Computed values

With rVV10, we obtain for TiPdTe4 (titanium palladium telluride) (P2/m) (lattice fixed to that of TiFeTe4) a D(E) averaged from about 0.4 eV below to about 0.4 eV above EF of 0.628 states/eV per atom.
With r2SCAN, we obtain for Mn3Al (I4/mmm) a net magnetization of 0.51 μB per atom.
Calculations on GeSb2Te4 (R-3m) with LDA (remark: doubtful) yield a D(E) averaged from about 0.2 eV below to about 0.2 eV above EF of 0.324 states/eV per atom.
With PET-OMAD-S (machine-learned potential), we obtain for MoSiC2 (Ima2) a bulk modulus K of 215 GPa.
Calculations on VCoSi (vanadium cobalt silicide) (F-43m) (-2% biaxial strain parallel to (001)) with GW (G0W0 from PBEsol) yield a computed energy band gap of 0.72 eV.
Calculations on YScInN3 (yttrium scandium indium nitride) (P3m1) with LDA (remark: doubtful: it includes the strain energy of another functional's geometry) yield an E_f of -1.44 eV/atom.
With PBEsol, we obtain for Zr2VWMn4 (R-3m) an E_f of -0.09 eV/atom.
Calculations on BaZnCO3F2 (P63/m) (+3% biaxial strain parallel to (10-10)) with PBEsol yield a direction-averaged hole mass mh (harmonic mean) of 3.395 m₀, a strain energy per atom of 5.898 meV per atom and a mean in-plane stress (negative in compression) of 2.691 GPa.
With LDA, we obtain for MnVS3 (manganese vanadium sulfide) (C2/m) (remark: doubtful: it includes the strain energy of another functional's geometry) an E_f of -0.62 eV/atom.
With r2SCAN, we obtain for PbTi2NbO6 (lead titanium niobium oxide) (P4/mmm) a mean atomic volume of 11.7 A^3/atom.
Calculations on TaNbP2 (Imm2) (+1.5% biaxial strain in the (001) plane) with r2SCAN yield a d_max from Nb to its first coordination shell of 2.563 Å and a strain along the (001) plane normal of -1.305 %.
With PBE, we obtain for NaLuO2 (sodium lutetium oxide) (I41/amd) (+1.5% biaxial strain parallel to (001)) a total (electronic + ionic) dielectric constant of 24.3.